First-principles data

Crystal	System	Functional	Remark	Result
gaseous Ta(NEt)F3	name: (ethylimido)trifluorotantalum	r2SCAN-D4//ωB97X-D3(BJ)	not checked against measurements	vertical ionization energy 9.64 eV; ionization energy (adiabatic) 9.00 eV; electron affinity (adiabatic) 0.60 eV; anion VDE 2.00 eV
gaseous ZrCl(OMe)	name: chloro(methoxo)zirconium	PBE0-D3(BJ)//ωB97X-D3(BJ)	not checked against measurements; a ground state's spin is unsure; not a one-electron transition, so may not be a spectrum's first strong band	vertical ionization energy 6.81 eV